Crystal	Space group	Functional	Remark	Lowest photon energy with direct absorption coefficient α_dir ≥ 1 μm⁻¹ [eV]	Calculated onset–gap separation (E_onset − E_gap) [eV]	Lowest photon energy with direct absorption coefficient α_dir ≥ 10 μm⁻¹ [eV]	Direct optical absorption coefficient α at λ = 589 nm [per μm]	Ideal solar cell efficiency η (thickness L = 0.5 μm, direct absorption) [%]
monoclinic RbLiNd2Mo4O16	C2/c, No. 15	r2SCAN shifted to the HSE06 gap	4f levels left out	4.92	0.12	5.11	0.00	0.0